Simulation summary

Calculations on a freestanding Hf₀.₅Zr₀.₅O₂ membrane with (001) faces and 4 cation layers, derived from the tetragonal P42/nmc polymorph (Miller indices for a 3.6 × 3.6 × 5.2 Å cell, alternating Hf and Zr planes, relaxed in-plane lattice, areas of the as-cut cell, unpassivated) with r2SCAN+rVV10 (remark: not checked against measurements; the film left that phase as it relaxed, and what it became depends on the search; the k-mesh can miss a band edge) yield an electron affinity E_vac − EC (avg. of both sides) of 3.51 eV.